Calculated properties

GaB3P4 (Cm) was studied in RPA@r²SCAN, where its energy of mixing from BP and GaP in the P63mc structure equals 207.8 meV/atom.